Simulation summary

Task: estimate the PET-OMAD-S (machine-learned potential) result for TaNbN2 in P-6m2.
Answer: wavenumber of the lowest-lying optical phonon at the Brillouin zone centre (negative if imaginary) 103.3 1/cm

Q: What does LDA give for ScIn3Te4 in I-42m?
A: The wavenumber of the lowest-lying optical phonon at the Brillouin zone centre (negative if imaginary) is -26.56 1/cm.

Q: What does PET-OMat-S+D3(BJ) (machine-learned potential) give for MnBi2Se2Te2 in R-3m?
A: The wavenumber of the lowest-lying optical phonon at the Brillouin zone centre (negative if imaginary) is 31.84 1/cm.

Q: What does GGA-PBEsol give for YScInN3 in Imm2?
A: The wavenumber of the lowest-lying optical phonon at the Brillouin zone centre (negative if imaginary) is 119.8 1/cm.

Task: estimate the GGA-PBEsol result for IrNiSi2 in Pmm2.
Answer: wavenumber of the lowest-lying optical phonon at the Brillouin zone centre (negative if imaginary) 128.4 1/cm

Q: What does GGA-PBEsol give for In3PSb2 in Imm2?
A: The wavenumber of the lowest-lying optical phonon at the Brillouin zone centre (negative if imaginary) is 39.85 1/cm.

Task: estimate the GGA-PBEsol result for Al5P2As3 in I-4m2.
Answer: wavenumber of the lowest-lying optical phonon at the Brillouin zone centre (negative if imaginary) 72.77 1/cm, average electronic part of the relative permittivity 9.040 and directionally averaged long-wavelength refractive index 3.007

Task: estimate the PET-OMat-S+D3(BJ) (machine-learned potential) result for Ga3PAsSb in Imm2.
Answer: wavenumber of the lowest-lying optical phonon at the Brillouin zone centre (negative if imaginary) 57.17 1/cm